r²SCAN run on polar orthorhombic (Pca21) ZrO2 with Lu on 6.25% of the cation sites and compensating vacancies on 1.56% of the O sites, (111) film at -2% biaxial strain, one quasi-random Zr30Lu2O63 cell, uniform polarization reversal through the tetragonal structure (remark: not checked against measurements; probably an upper bound) finished: switching barrier = 25.2 meV per formula unit
r2SCAN-D4/SMD//B3LYP-D4 run on neutral Sn–O bond hydrolysis in Sn(OH)₃–OSn(OH)₃ (SnO₂ cluster model) in water, 6 extra explicit H2O, pure water, hydrolysis reaction (remark: this method missed its lab check; a structure keeps a stray imaginary mode; includes the metal's uptake of water; the metal may hold too few waters; forms with a further bridge, which can be much lower, were left out) finished: Gibbs energy of the reactant complex relative to the separated reactants (25 °C) = -136.8 kJ/mol
DD-PBE0 run on hydrogen interstitial defect in amorphous In-Ga-Zn oxide of metal composition In:Ga:Zn = 4:1:1, 174-atom supercell, sample 5, E_F at the CBM, referenced to ½H₂ (remark: a learned potential made the glass; not checked against measurements; includes a lasting rearrangement of the glass) finished: formation energy at the most stable site (charge -1, as a hydroxyl beside two trapped electrons) = 0.04 eV
r2SCAN + transition-state theory with a kT/h prefactor run on an O vacancy near the interface of orthorhombic Hf0.5Zr0.5O2(100) on amorphous SiO2, 3.0 Å into the orthorhombic Hf0.5Zr0.5O2 from interface 1, total charge +2, reaction: H in the O vacancy + H on a nearby anion → the vacancy + H2 (remark: one path at one site in one model; the reactants have a lower arrangement; not checked against measurements) finished: log10 of the zero-point-corrected forward rate per second (at 125 °C) = 8.1, log10 of the zero-point-corrected forward rate per second (at 400 °C) = 10.3
r²SCAN run on Ge (Fd-3m) with Cd on 0.781% of the Ge sites (3.4×10²⁰ cm⁻³), periodic array of neutral dopants, at the undoped r2SCAN lattice, no spin-orbit coupling, conduction band edge taken at L (remark: not checked against measurements) finished: shift of the valence band edge on doping (aligned at the host's cores) = 0.195 eV, spectral weight kept by the valence band edge = 75 %, share of the valence band edge on Cd = 5.7 %, shift of the conduction band edge on doping (aligned at the host's cores) = 0.036 eV, spectral weight kept by the conduction band edge = 96 %, share of the conduction band edge on Cd = 0.2 %
HISS run on C on O's site near the interface of amorphous Al2O3 on amorphous InGaZn4O7, 6.6 Å into the amorphous InGaZn4O7 from interface 1 (remark: one site in one model; shallow levels aren't counted; a nearby site is lower; a lower state of another sort isn't counted; includes a wider rearrangement of the stack) finished: stable charge with the Fermi level at the VBM of amorphous InGaZn4O7 = 6 e, stable charge with the Fermi level at the CBM of amorphous InGaZn4O7 = -2 e
HSE06 on r2SCAN geometries run on a-InGaZnO (In:Ga:Zn = 2:3:1), O atom (bonded to 2 In and 1 Ga; 3.26 Å from the defect) at an O vacancy holding one H (charge +1; as H on metal; the missing O was bonded to 3 In and 1 Ga; nearest metals In at 2.3 Å, In at 2.4 Å, Ga at 2.4 Å, In at 2.5 Å and Ga at 2.8 Å) (remark: such values missed their lab check; a learned potential made the glass) finished: quadrupole coupling C_Q of ¹⁷O = 5.36 MHz
HSE06 run on monoclinic gallium oxide, Fe_Ga, charge -1, spin 2, on the Ga site with 6 O at a mean 2.00 Å, about Cs symmetry, nucleus: O with 2 Ga at 1.81 Å and 1 Fe at 2.01 Å, 2.01 Å from the atom with the most spin finished: isotropic ¹⁷O hyperfine coupling a = -13.4 MHz, axial ¹⁷O hyperfine coupling b (A∥ = a + 2b) = -1.19 MHz, quadrupole coupling eQVzz/h of ¹⁷O = 5.90 MHz, field-gradient asymmetry η = 0.44, net spin on the atom (in its Voronoi cell) = 0.058 electrons, net s spin on the atom (in its PAW sphere) = 0.006 electrons